| crystal | case | theory | remark | result |
|---|---|---|---|---|
| amorphous MoO3 with 4.1 OH per nm² (a model of molybdenum's native oxide) | tetrakis(dimethylamido)hafnium adsorbed on a full inhibitor layer of 3-hexyne (bound by hexyne + H* → C6H11*; 2.7 per nm²), less one molecule per cell,, 1.46 nm² cell, gas at 10 Pa | transition-state theory on optB88-vdW//r2SCAN+rVV10 | not checked against measurements; one patch of a glass that a learned potential made; with estimated vibrations | log10 of the equilibrium site occupancy (fraction of sites) by the intact molecule at 250 °C, neglecting reactions -2.5 |
| a-HfO₂ with an OH site density of 6.7 sites/nm² | reaction O-H* + Hf(NMe2)4 → O-Hf(NMe2)3* + HNMe2 (Hf(NMe2)4 = tetrakis(dimethylamido)hafnium) at a full inhibitor layer of pyrrole (bound by pyrrole + OH* → C4H4N* + H2O; 3.3 per nm²), less one molecule per cell,, in-plane cell area 1.19 nm², pressure of the gas 10 Pa | transition-state theory on HSE06-D3(BJ)//r2SCAN+rVV10 | not checked against measurements; one patch of a glass that a learned potential made; the top may be a constrained point on the way into the layer; with estimated vibrations | log10 of the site-normalised net rate (s⁻¹) at 150 °C, parallel reactions not considered 4.0; log10 of the site-normalised net rate (s⁻¹) at 250 °C, parallel reactions not considered 3.0; log10 of the site-normalised net rate (s⁻¹) at 350 °C, parallel reactions not considered 1.6 |
| clean (110) surface of NiAl | reaction HfCl4 → HfCl3* + Cl* at a full inhibitor layer of butanethiol (bound by BuSH → C4H9S* + ½ H2; 6.5 per nm²), less one molecule per cell,, in-plane cell area 0.92 nm², pressure of the gas 10 Pa | transition-state theory on optB88-vdW//r2SCAN+rVV10 | not checked against measurements; the reference layer relaxed to a lower form; with estimated vibrations | Arrhenius activation energy referenced to the adsorbed state at 250 °C 1.70 eV; log k (base 10, k in s⁻¹) for the surface reaction from the adsorbed state at 250 °C -3.9; log10 of the back-reaction rate constant in s⁻¹ at 250 °C 0.4; log10 of forward reaction events per site per second at 250 °C, disregarding the reverse reaction -12.1 |
| clean Ru(0001) | reaction Ru(tmm)(CO)3 → C7H5O3Ru* + H* (by C-H scission; Ru(tmm)(CO)3 = tricarbonyl(trimethylenemethane)ruthenium) at a full inhibitor layer of p-toluidine (bound by toluidine → C7H8N* + ½ H2; 1.9 per nm²), in-plane cell area 1.57 nm², pressure of the gas 10 Pa | transition-state theory on rev-vdW-DF2//r2SCAN+rVV10 | not checked against measurements; no path to this product was searched; the inhibitors move aside, over an unknown barrier; with estimated vibrations | log10 of the site-normalised net rate (s⁻¹) at 150 °C, parallel reactions not considered -12.0; log10 of the site-normalised net rate (s⁻¹) at 250 °C, parallel reactions not considered -10.0; log10 of the site-normalised net rate (s⁻¹) at 350 °C, parallel reactions not considered -8.5 |
| TiN(111) with a full monolayer of O at the next-layer N lattice sites and 1/3 ML H bonded to O | reaction Ru(C6H6)(chd) → C12H13Ru* + H* (by C-H scission; Ru(C6H6)(chd) = (benzene)(1,3-cyclohexadiene)ruthenium), in-plane cell area 0.93 nm², pressure of the gas 10 Pa | transition-state theory on optB88-vdW//r2SCAN+rVV10 | r2SCAN+rVV10 missed its lab check on sticking probabilities; a higher saddle may lie on the way; a structure isn't fully relaxed; other bonds change too; the product can fall back, so it assumes a further step that takes 1 s; with estimated vibrations | log10 of the site-normalised net rate (s⁻¹) at 150 °C, parallel reactions not considered -26.7; log10 of the site-normalised net rate (s⁻¹) at 250 °C, parallel reactions not considered -24.4; log10 of the site-normalised net rate (s⁻¹) at 350 °C, parallel reactions not considered -22.8; log10 of the site-normalised net rate (s⁻¹) at 450 °C, parallel reactions not considered -21.7 |
| a-Al₂O₃ with an OH site density of 7.2 sites/nm² | reaction O-[C8H11O2Si]* + MoO2Cl2 → O-MoOCl2(O[C8H11O2Si])* at a full inhibitor layer of trimethoxy(phenyl)silane (bound by SiPh(OMe)3 + H* → SiC8H11O2* + CH4O; 1.8 per nm²), surface cell area 1.11 nm² | r2SCAN+rVV10 | not checked against measurements; one patch of a glass that a learned potential made; the slab has a lower form | reaction energy from the separated reactants to the adsorbed products -1.08 eV |
| clean W(110) | tetrakis(dimethylamido)zirconium adsorbed on a full inhibitor layer of aniline (bound by aniline → C6H6N* + ½ H2; 2.7 per nm²), surface cell area 1.48 nm² | optB88-vdW//r2SCAN+rVV10 | not checked against measurements | adsorption energy of the intact molecule, negative when bound -1.17 eV |
| clean Cu(111) | reaction HfCp(OMe)3 → Hf(C5H5)(OMe)2* + OMe* (HfCp(OMe)3 = (cyclopentadienyl)trimethoxohafnium) at a full inhibitor layer of butanethiol (bound by BuSH → C4H9S* + ½ H2; 6.1 per nm²), less one molecule per cell,, in-plane cell area 1.48 nm², pressure of the gas 10 Pa | transition-state theory on optB88-vdW//r2SCAN+rVV10 | not checked against measurements; a product has no bond to the surface, and might desorb; includes a rearrangement of the surface; the inhibitors move aside, over an unknown barrier; with estimated vibrations | log10 of the back-reaction rate constant in s⁻¹ at 250 °C 1.7 |
| alpha-cristobalite SiO₂(101) with 4.9 surface Si-H sites/nm² | reaction Si-H* + Hf(NEtMe)4 → Si-NEtMe* + HfH(NEtMe)3 (Hf(NEtMe)4 = tetrakis(ethylmethylamido)hafnium), surface cell area 1.63 nm² | ωB97M-V//r2SCAN+rVV10 | r2SCAN+rVV10 missed its lab check on barriers; an unconfirmed saddle | ΔE‡ (from the adsorbed state) 0.41 eV; ETS relative to the separated reactants -0.38 eV |
| bare Co(0001) | reaction [C4H9O3P]H* + MoCl5 → [C4H9O3P]MoCl4* + HCl at a full inhibitor layer of butylphosphonic acid (bound by BuPO3H2 → PC4H10O3* + ½ H2; 5.4 per nm²), less one molecule per cell,, 1.47 nm² cell | rev-vdW-DF2//r2SCAN+rVV10 | not checked against measurements; its electronic state is in doubt | reaction energy from the separated reactants to the adsorbed products -0.47 eV |
| clean Mo(110) | MoF6 adsorbed on a full inhibitor layer of butylphosphonic acid (bound by BuPO3H2 → PC4H10O3* + ½ H2; 5.9 per nm²), less one molecule per cell,, surface cell area 1.54 nm² | transition-state theory on r2SCAN+rVV10 | not checked against measurements; each molecule is taken to wait as the bound ion; the adsorbed precursor is ionized, so this holds only at about one per cell; the reference layer relaxed to a lower form; with estimated vibrations | Arrhenius activation energy for molecular desorption (400 °C) 2.00 eV; log10 of the pre-exponential factor for molecular desorption in s⁻¹ at 400 °C 15.3; 250 °C rate constant for desorption as the intact molecule, as log10(k/s⁻¹) -4.0; 400 °C rate constant for desorption as the intact molecule, as log10(k/s⁻¹) 0.3; 550 °C rate constant for desorption as the intact molecule, as log10(k/s⁻¹) 3.1 |
| bare cubic TaN(100), distorted | reaction [C6H6N]* + Hf(NMe2)4 → NMe2* + [C6H6N]Hf(NMe2)3* (Hf(NMe2)4 = tetrakis(dimethylamido)hafnium) at a full inhibitor layer of aniline (bound by aniline → C6H6N* + ½ H2; 3.9 per nm²), less one molecule per cell,, 1.54 nm² cell | r2SCAN+rVV10 | not checked against measurements; from a constrained structure, not a true saddle; its electronic state is in doubt; the ideal slab's distortion is peculiar to this cell; the true top may be higher | ETS relative to the separated reactants 1.59 eV; ΔE‡ (from the adsorbed state) 2.79 eV |
| H-terminated Si(110) (one H per top-layer Si atom) | reaction Si-H* + Ge2H6 → Si-GeH3* + GeH4, surface cell area 1.25 nm² | r2SCAN+rVV10 | not checked against measurements | reaction energy (from the separated reactants to the separated products, with the product in its lowest form found) -0.06 eV |
| β-Si3N4(0001) with 6.0 OH and 6.0 NH per nm², carrying the product of O-H* + RuCpEt(CO)2 → O-Ru(C5H5)(CO)2* + C2H6 | reaction Ru(C5H5)(CO)2* + H2 → RuH(C5H5)(CO)2* + H* (with that H on an atom that held the fragment), surface cell area 1.50 nm² | HSE06-D3(BJ)//r2SCAN+rVV10 | not checked against measurements; a product has no bond to the surface, and might desorb; other bonds change too; the slab has a lower form | reaction energy with the products still adsorbed and the surface annealed, referenced to the separated reactants -0.84 eV |
| TiN(111), with a full layer of F in the places of the next N versus amorphous SiO2 with 4.1 OH per nm² | initial uptake of MoOCl4 with no inhibitor, precursor at 10 Pa | transition-state theory on r2SCAN+rVV10 (no better than guessing on published processes) | this method missed its lab check on sticking probabilities; first steps on ideal surfaces, not a film's selectivity; one patch of a glass that a learned potential made; the slab has a lower form; this approach missed its lab check on selectivity | log10 of the uptake rate on F-covered TiN over that on SiO2 (250 °C) 1.2; log10 of the uptake rate on F-covered TiN over that on SiO2 (400 °C) 1.8; log10 of the uptake rate on F-covered TiN over that on SiO2 (550 °C) 1.6 |